DFT results

The (100) surface of galena (PbS) (space group Fm-3m) was studied in r2SCAN, where its ionization potential equals 4.41 eV. In experiments on PbS (Fm-3m), the ionisation energy is 5 eV (photoemission threshold). the B2Pd5 (11-1) surface (space group C2/c) was studied in r2SCAN (remark: on (11−1), O next to B, H to Pd), where its dissociative adsorption barrier of gas-phase H2O (r2SCAN) equals 0.43 eV, its kinetic barrier to dissociation of surface-bound H2O with the r2SCAN meta-GGA equals 0.94 eV and its H2O dissociation TS energy (r2SCAN) equals 0.426 eV. CeSTe2 (space group Cmcm) was studied in r2SCAN+rVV10, where its density ρ equals 6.31 g cm⁻³, its energy relative to competing phases equals -2 meV/atom, its cohesion energy equals 4.51 eV atom⁻¹ and its total DOS at the Fermi energy equals 0.24 per eV per atom. Within PBE0, Mg8NiSc15O32 (space group C2/m) (remark: the magnetic order is undecided) is found to have a magnetization M of 0.02 μB per atom. Within r2SCAN, Si6Ta3V7 (space group Cm) (remark: 29% if the elements aren't told apart) is found to have a surface area fraction of the dominant form on the equilibrium crystal shape of 17 %. Cu2CdSiSe2S2 (space group C2) was studied in r2SCAN, averaged at 300 K, over all directions, where its avg. m_h* equals 0.99 m0. Ag2BeGeS4 (space group I-4) was studied in r2SCAN+rVV10, where its modulus of rigidity equals 20 GPa and its elastic modulus equals 55 GPa. LiNbO3-type NiO3Pb was studied in r2SCAN+U, where its magnetization M equals 0.00 μB per atom. Within r2SCAN, Cd3O8V2 (space group P21) is found to have a cell volume per atom of 14.0 Å³ per atom. The (21-30) surface of 2H-AgGaO2 (space group P63/mmc) was studied in r2SCAN+U+rVV10, where its surface energy σ equals 1.28 J/m^2. Within the study of adsorption in HSE06+D4 (starting from r2SCAN's structures), the BeCdGe2P4 (100) surface (space group I-4) is found to have an O adsorption energy (HSE06+D4) of -0.57 eV, a S adsorption energy (HSE06+D4) of -1.32 eV and a difference in adsorption energies ΔE_ads(O) − ΔE_ads(S) from D4-corrected HSE06 of 0.75 eV. α-GeTe (space group R3m) (compare: structure) was studied in PBEsol, where its band gap calculated with the PBEsol functional equals 0.40 eV. Measurements on it find an optical gap of 0.8 eV (crystalline, approximate absorption edge, probably Burstein-shifted above the true gap). Within LDA, TaFeSi (space group Pnma) is found to have a modulus of rigidity of 133 GPa and an elastic modulus of 342 GPa. Within r2SCAN+rVV10, the B1 SSc (100) surface is found to have a surface energy σ of 0.77 J/m^2. Within r2SCAN, GeHfNb (space group Pnma) is found to have a calculated band gap of 0.00 eV. Ca2K2O7Si2 (space group P-31m) was studied in r2SCAN, where its cell volume per atom equals 13.4 Å³ per atom.